HSE06+D3 run on carbon dioxide [Pbcn], pressure: 4.5 GPa (remark: doubtful) finished: mh* (harmonic average over directions) = 2.216 m₀
rVV10 run on C8H20Cl4Se2Sn [P21/c], pressure: 0.5 GPa finished: mh* (harmonic average over directions) = 2.613 m₀
mBEEF run on Nb2LiNaS4 [P-3m1] finished: mh* (harmonic average over directions) = 0.603 m₀
DFT (r2SCAN) run on Sn2CoAu4S7 [C2] (remark: not the ground state; doubtful) finished: mh* (harmonic average over directions) = 1.629 m₀
TASK run on NiPt2Zr3Si3 [Imm2] (remark: doubtful) finished: mh* (harmonic average over directions) = 0.687 m₀
DFT (r2SCAN) run on NbBiCa2O6 [C2/m] finished: mh* (harmonic average over directions) = 0.535 m₀
DFT (r2SCAN) run on As4N6O [Pnnm] (remark: doubtful) finished: mh* (harmonic average over directions) = 2.152 m₀
DFT (r2SCAN) run on strontium orthogermanate [Fddd], +1.6% axial strain along [100] at fixed cross-section (remark: doubtful) finished: mh* (harmonic average over directions) = 1.953 m₀
DFT (PBEsol) run on aluminum selenide [Pna21] finished: mh* (harmonic average over directions) = 0.315 m₀
DFT (r2SCAN) run on Al4InAs4Sb [R3m], (0001) in-plane biaxial strain of +1%, no out-of-plane cell relaxation finished: mh* (harmonic average over directions) = 0.257 m₀, strain-induced change in total energy = 2.497 meV/atom, ⟨σ∥⟩ (tension positive) = 1.570 GPa
r²SCAN+rVV10 run on Ge2O3 [R-3] finished: mh* (harmonic average over directions) = 0.774 m₀
DFT (PBEsol) run on Mg2SbPO6 [Cmcm] finished: mh* (harmonic average over directions) = 2.371 m₀
r²SCAN+D3(BJ) run on Sn6H12N3OP [R3m] (remark: doubtful) finished: mh* (harmonic average over directions) = 6.343 m₀
DFT (r2SCAN) run on Ba2SnSeS6 [Pmn21] finished: mh* (harmonic average over directions) = 0.595 m₀
DFT (PBEsol) run on Al5Ga2P4As3 [R3m], biaxial ε∥ = +1%, (10-10) plane finished: mh* (harmonic average over directions) = 0.227 m₀, strain-induced change in total energy = 2.036 meV/atom, ⟨σ∥⟩ (tension positive) = 1.556 GPa
rev-vdW-DF2 run on ZnAs2F12 [P-1], pressure: 3 GPa (remark: doubtful) finished: mh* (harmonic average over directions) = 3.997 m₀
DFT (PBEsol) run on fergusonite yttrium niobate [C2/c] finished: mh* (harmonic average over directions) = 1.769 m₀
DFT (PBEsol) run on BeCd3TeS3 [Amm2] finished: mh* (harmonic average over directions) = 0.280 m₀, isotropic shear modulus μ (Hill approximation) = 21.05 GPa, aggregate Young's modulus Y (VRH) = 56.59 GPa, optical transition energy (median) = 5.212 eV, VRH Poisson's ratio = 0.344
MN15-L run on Zr3TiO8 [P-43m], +1.2% biaxial strain in the (001) plane (remark: doubtful) finished: mh* (harmonic average over directions) = 2.532 m₀
DFT (PBEsol) run on Al3In3P2As4 [P3m1], biaxial ε∥ = -1.5%, (0001) plane finished: mh* (harmonic average over directions) = 0.147 m₀, strain-induced change in total energy = 4.967 meV/atom, ⟨σ∥⟩ (tension positive) = -2.179 GPa
r²SCAN+D3(BJ) run on methane [I-43m], pressure: 1.5 GPa (remark: doubtful: two programs disagree under rVV10) finished: mh* (harmonic average over directions) = 1.547 m₀
OFR2 run on SbAlO3 [Cm] finished: mh* (harmonic average over directions) = 0.956 m₀
DFT (PBEsol) run on Cr2SrKRbO8 [R3m], biaxial ε∥ = +1.5%, (0001) plane (remark: doubtful) finished: mh* (harmonic average over directions) = 2.882 m₀
vdW-DF run on SnSrP2O8 [C2/m] (remark: doubtful) finished: mh* (harmonic average over directions) = 2.140 m₀
DFT (r2SCAN) run on CaBiS2Br [C2/m] finished: mh* (harmonic average over directions) = 2.448 m₀
DFT (r2SCAN) run on Ca2B2SiO7 [P-421m] (remark: doubtful) finished: mh* (harmonic average over directions) = 3.578 m₀
r²SCAN+D4 run on C7H3F2As [P21/m] finished: mh* (harmonic average over directions) = 2.910 m₀
AM05 run on LuGa3C3 [Cc] finished: mh* (harmonic average over directions) = 0.836 m₀
rSCAN run on LiH3NBr [P21] (remark: doubtful) finished: mh* (harmonic average over directions) = 1.844 m₀
mBJ run on ZnMg2O3 [I4/mmm], biaxial ε∥ = +0.5%, (100) plane (remark: doubtful) finished: mh* (harmonic average over directions) = 0.992 m₀
DFT (PBEsol) run on CaSrRb2AsP [Pm], -1.5% strain applied along the [100] axis finished: mh* (harmonic average over directions) = 0.915 m₀, strain-induced change in total energy = 0.669 meV/atom, σ (uniaxial, tension positive) = -0.389 GPa
DFT (PBEsol) run on SrBa3Ge2O6 [P-3m1], biaxial ε∥ = -2%, (10-10) plane finished: mh* (harmonic average over directions) = 1.097 m₀, strain-induced change in total energy = 3.423 meV/atom, ⟨σ∥⟩ (tension positive) = -1.767 GPa